[r2SCAN+rVV10//rev-vdW-DF2] decomposition of surface-bound CHCCH2O to surface-bound CHCCHO and hydrogen adatom on Co(0001) (remark: not checked against measurements): reaction energy with each species adsorbed separately = 0.06 eV
[r2SCAN+rVV10] amorphous TeO2, reaction Te-O + H2O → Te-OH + H-O of one molecule with one Te-O bond, at one 2.13 Å bond picked as typical, with the attacked Te bonded to 4 O, and the leaving O to 2 Te at an angle of 132° to the bond (remark: a learned potential made the glass): zero-point vibrational energy (ZPVE) correction to the saddle-point energy relative to the free molecule and the gas-free glass = 0.01 eV
[rev-vdW-DF2 on r2SCAN+rVV10 geometries] a-GeSe, one N2 molecule, at one cell's bottleneck, in a ring of 11 Ge and 5 Se atoms, centred 1.8 Å from the nearest atom of the undisturbed glass, closest contact N to Se 2.88 Å (remark: not checked against measurements; a learned potential made the glass; the top is approximate, as no saddle converged): permeation barrier (highest point on the lowest-barrier path through the glass, relative to the free gas) = 1.29 eV, diffusion activation energy E_D (maximum along the most favourable pathway through the glass, measured from the most stable site) = 1.05 eV
[DFT-r2SCAN] V_Al near the SiO2/Al0.25Ga0.75N interface on the polar faces of Al0.25Ga0.75N, at 5.9 Å into Al0.25Ga0.75N off interface 1, the Al0.25Ga0.75N (0001) metal-polar face bordering SiO2, with bonds to 4 N (remark: one site in one model; not converged with the cell's size; an unsure charge correction; a broken-symmetry spin state; the same calculation in HSE06 missed its lab check): U_eff (q = -1) = 0.55 eV
[HSE06-D3(BJ)//r2SCAN+rVV10] clean Si(001)-2×1, with its top layer of As, neutral Bi atom on Si's site, 2.36 nm² cell (remark: r2SCAN+rVV10 missed its lab check; includes a rearrangement of the surface; its electronic state is in doubt): ΔE(9→3) under a dimer row, negative when favorable = 0.39 eV
[HSE06 on r2SCAN geometries] C (Fd-3m), O interstitial at the 90° Shockley partial dislocation, Burgers vector 1/6⟨112⟩, line along ⟨110⟩, glide plane (111), core structure: glide set, with the double-period reconstruction, one defect per 10.1 Å of line (remark: the same calculation in r2SCAN missed its lab check in Si): segregation energy to the dislocation for charge state 0, sign chosen so that positive means attraction = 5.84 eV
[r2SCAN+rVV10] HfO2:(Y,H) in the polar Pca2₁ phase, 6.25% cation-site Y and 3.12% anion-site H, zero stress, one Hf30Y2O62H2 special quasirandom structure (SQS): effective coordination number around Y = 6.9, mean bond length at Y sites = 2.252 Å, effective coordination number around Hf = 6.8, mean bond length at Hf sites = 2.129 Å, effective coordination number around O = 3.4, mean bond length at O sites = 2.133 Å
[DFT-HSE06] m-ZrO2, Nb-F pair (Nb_Zr–F_i), charge -2, spin 1, about C1 symmetry, nucleus: Zr with 7 O at 2.03 to 2.30 Å, 3.39 Å from the atom with the most spin (remark: hardly checked against measurements for such a metal; the isotropic part lacks core polarization): axial hyperfine parameter b of ⁹¹Zr (defined by A∥ = a + 2b) = 0.23 MHz